DFT results

Task: estimate the rev-vdW-DF2 result for Hf3Zr2S6Se4 (space group P3m1, trigonal) (under an applied pressure of 1 GPa).
Answer: V/N 23 Å3/atom

Task: estimate the MS1 result for Y3PS2 (space group Immm, orthorhombic).
Answer: density of states within about 0.2 eV of the Fermi energy 0.345 states/eV per atom

Task: estimate the M06-2X result for CdAlPSe (space group R3m, rhombohedral).
Answer: computed energy band gap 4.6 eV

Q: What does r²SCAN give for Hg3Zn4Te7 (space group I-4m2, tetragonal)?
A: The theoretical density is 6.638 g/cm^3, the avg. NN distance rNN is 2.698 angstrom, the a-axis length is 4.453 angstrom, the c lattice constant is 44.32 angstrom and the ⟨d⟩ from the Te site to its 4 NNs is 2.734 angstrom.

Q: What does r2SCAN+rVV10 give for Hf2SnPtS8 (space group P3m1) (remark: without LO-TO splitting)?
A: The highest Γ-point phonon frequency is 367 cm^-1.

Task: estimate the GGA-PBEsol result for YCo2Ni2Sn (space group Cmmm, orthorhombic).
Answer: alloy formation enthalpy from the Cmmm parent compounds YNi4Sn and YCo4Sn 46.26 meV per atom, Poisson's ratio from the Hill-averaged bulk and shear moduli 0.300, isotropic aggregate VP 5.336 km s⁻¹, vt (polycrystal) 2.852 km s⁻¹ and Debye temperature derived from elastic moduli 387.3 K

Q: What does WC give for Ca2CuGa (space group Fm-3m)?
A: The heat of formation is -0.2 eV per atom.

Q: What does optB88-vdW give for Ge3SeTe2 (space group Immm)?
A: The V/N is 27 Å3/atom.

Q: What does PBEsol+D3 give for Na2BaSrAs2 (space group P-4m2, tetragonal)?
A: The V/N is 32 Å3/atom.

Q: What does SevenNet-l3i5 (machine-learned potential) give for Co2ZnGe2 (space group P-3m1, trigonal)?
A: The GH is 45.56 GPa, the Young's modulus E in the Hill approximation is 122.5 GPa, the elastic stiffness c11 is 173.5 GPa, the elastic stiffness c12 is 81.54 GPa, the elastic stiffness c13 is 95.60 GPa and the elastic stiffness c33 is 355.2 GPa.

Q: What does AM05 give for rock salt CdO?
A: The density of states within about 0.2 eV of the Fermi energy is 0.237 states/eV per atom and the average Fermi velocity is 2.399 10⁵ m/s.

Q: What does GGA-PBEsol give for Mg3CdTe4 (space group P-43m, cubic)?
A: The heat of formation is -0.7 eV per atom.

Q: What does r2SCANh give for Ga3As2Sb (space group P3m1, trigonal)?
A: The computed energy band gap is 0.4 eV.

Task: estimate the MACE-MPA-0 (machine-learned potential) result for In3Ga2P4Sb (space group Cm, monoclinic) (strained +0.75% in shear between [100] and [010]) (remark: without LO-TO splitting).
Answer: highest Γ-point phonon frequency 335 cm^-1

Task: estimate the r²SCAN result for SrIr2O6 (space group P-31m, trigonal) (strained +3.6% in shear between [11-20] and [1-100]).
Answer: computed energy band gap 0.0 eV

Task: estimate the GGA-PBEsol result for NbV2Mo (space group C2).
Answer: density of states within about 0.4 eV of the Fermi energy 1.189 states/eV per atom, Γ-point frequency of the computational cell's topmost phonon branch 271.3 cm^-1 and alloy formation enthalpy from the Immm parent compounds V3Mo and Nb3Mo 45.46 meV per atom

Task: estimate the MS-B86bl result for Al6Si5 (space group R-3c, rhombohedral) (biaxially strained by -2.4% in the (0001) plane).
Answer: V/N 19 Å3/atom

Q: What does GGA-PBEsol give for YInSc2Ga2N6 (space group Cm, monoclinic)?
A: The harmonic average of the effective mass of holes over crystal directions is 1.514 m_0, the GH is 78.74 GPa, the Young's modulus E in the Hill approximation is 197.4 GPa, the Poisson's ratio from the Hill-averaged bulk and shear moduli is 0.254 and the isotropic aggregate VP is 6.386 km s⁻¹.

Q: What does PET-OMat-S (machine-learned potential) give for WRu2Ge (space group P4/mmm, tetragonal)?
A: The GH is 91.38 GPa, the Young's modulus E in the Hill approximation is 244.2 GPa, the elastic stiffness c11 is 408.3 GPa, the elastic stiffness c12 is 129.5 GPa, the elastic stiffness c13 is 205.0 GPa and the elastic stiffness c33 is 339.4 GPa.

Q: What does AM05 give for Cd2Hg4Se3S3 (space group P1, triclinic)?
A: The V/N is 27 Å3/atom.

Q: What does GGA-PBEsol give for Ba2BN2Cl (space group R-3m, rhombohedral)?
A: The static refractive index n(0) averaged over directions is 1.917 and the birefringence Δn (ne − no) is 0.019.

Q: What does HSE give for Hf2RhNi (space group P4/mmm, tetragonal)?
A: The heat of formation is -0.7 eV per atom.

Q: What does GGA-PBEsol give for Pt5In (space group P-62m, hexagonal)?
A: The heat of formation is -0.2 eV per atom.

Q: What does HSE give for VPbO2 (space group R-3m)?
A: The density of states within about 0.2 eV of the Fermi energy is 0.105 states/eV per atom, the spin polarisation near the Fermi level is 23.46 % and the maximum atom-resolved spin moment is 1.700 μB.